Computed values

[DFT (r2SCAN)] AcP5 (P2_1/m): hole mass (at 10° from a) = 0.45 m_e, hole mass (along b) = 0.57 m_e, hole mass (at 10° from the normal to the ab plane) = 4.8 m_e
[r2SCAN+rVV10] BiPSe4 (C2/c): hole mass (at 5° from the normal to the bc plane) = 0.80 m_e, hole mass (along b) = 1.5 m_e, hole mass (at 5° from c) = 1.9 m_e
[DFT (r2SCAN)] Mn2GaCr3Se8 (R-3m): hole mass (in the ab plane) = 0.93 m_e, hole mass (along c) = 10 m_e
[r2SCAN+rVV10] C15H12ClF2N3O3 (P-1): hole mass (along [110]) = 6.5 m_e
[r2SCAN+U+rVV10] Ba2FeO3Br (P4/nmm): hole mass (in the ab plane) = 0.86 m_e
[r2SCAN+U] CsHgNiF6 (Imma): hole mass (along b) = 1.4 m_e, hole mass (along c) = 13 m_e, hole mass (along a) = 20 m_e
[r2SCAN+rVV10] Rb2VSe3 (C2/m): hole mass (along b) = 2.0 m_e, hole mass (along c) = 25 m_e
[DFT (r2SCAN)] Ca2MgAsP (Cmc2_1): hole mass (along c) = 0.47 m_e, hole mass (along b) = 1.0 m_e, hole mass (along a) = 1.6 m_e